Simulation summary

crystal  system  theory  remark  result
grain boundary diffusion of Sn along the Σ5 (310)[001] symmetric tilt grain boundary in fcc Rh  -  RPBE  the same calculation in r2SCAN missed its lab check  Sn_Rh–V_Rh pair migration barrier along [001] 1.27 eV; Sn_Rh–V_Rh pair migration barrier along [1-30] 1.28 eV; migration activation energy E_m of interstitial(cy) Sn parallel to [001] 1.29 eV
Sn diffusion along the coincidence interface of Rh(111) with Si-terminated 3C-SiC(111)  matched at 4:3 surface cells, rotated by 30°, SiC strained by 0.7% and 0.7%  RPBE  the same calculation in r2SCAN missed its lab check; an idealized interface  Sn_Rh–V_Rh pair migration barrier along [-101] 1.61 eV; Sn_Rh–V_Rh pair migration barrier along [1-21] 1.61 eV